crystal & space group & theory & remark & ΔE$_{mix}$ vs. P3m1 Cd$_{2}$HgS$_{3}$ and P3m1 Cd$_{2}$HgSe$_{3}$ [meV/atom] \\
\hline
Cd4Hg2Se5S & P3m1 & PBEsol0 & doubtful: it includes the strain energy of another functional's geometry & 0.673 \\